Simulation summary

Formula  Case  Theory  Remark  Result
gas-phase reaction between B(CH<sub>3</sub>)<sub>3</sub> and atomic H yielding B(CH<sub>2</sub>)(CH<sub>3</sub>)<sub>2</sub> and H<sub>2</sub> by abstraction  -  PW6B95-D3(BJ)//ωB97X-D3(BJ)  -  ΔH of reaction at 298 K -32.4 kJ mol⁻¹
gas-phase reaction Hf(O)H⁻ → HfO + H⁻  -  ωB97M-V//ωB97X-D3(BJ)  not checked against measurements  D(0 K) 2.89 eV
PF2 adsorbed on Ni-terminated δ-Ni2Si(100) (axes b < a < c)  -  RPBE//rev-vdW-DF2  the same calculation in rev-vdW-DF2 missed its lab check  reaction energy to form it from the gases HF, PH<sub>3</sub> and H<sub>2</sub> -1.53 eV
Ru (0001), bare  reaction RuO4 → RuO3* + O* at a full inhibitor layer of aniline (bound by aniline → C6H6N* + ½ H2; 1.9 per nm²), 1.57 nm² periodic slab model  r2SCAN+rVV10  not checked against measurements  E(adsorbed products) − E(separated reactants) -6.00 eV
reaction Al(CH2CHCH2)(N(CH3)2)* → Al(N(CH3)2)* + CH2CHCH2* on Al/Co-terminated CoAl(110)  -  optB88-vdW//rev-vdW-DF2  this method puts whole depositions too far uphill  reaction energy with each species adsorbed separately -0.24 eV
GaN (P63mc) at a doping level of 1.2×10²¹ cm⁻³ (2.78% substitution of N by Se)  periodic dopants in charge state q = 0, undoped lattice parameters from r2SCAN, w/o SOC  r2SCAN meta-GGA  not checked against measurements  electron Fermi energy referenced to the conduction band edge 1.313 eV
gas-phase ligand exchange Rh(acac)3 + BH3 → RhH(acac)2 + BH2OC(CH3)(CHC(CH3)(O))  acac: acetylacetonate  transition-state theory with Eckart tunneling on ωB97M-V//ωB97X-D3(BJ)  not checked against measurements; overstated, as the saddle lies below the reactants  decadic logarithm of the reaction rate constant in cm³ per molecule per second at 100 °C in the high-pressure limit -14.7; decadic logarithm of the reaction rate constant in cm³ per molecule per second at 200 °C in the high-pressure limit -14.4; decadic logarithm of the reaction rate constant in cm³ per molecule per second at 300 °C in the high-pressure limit -14.2; decadic logarithm of the reaction rate constant in cm³ per molecule per second at 400 °C in the high-pressure limit -14.0
gas-phase dissociation GeMe3I → GeMe2I + CH3  -  B2GP-PLYP-D3(BJ)//ωB97X-D3(BJ)  not checked against measurements  bond dissociation energy at 0 K 3.29 eV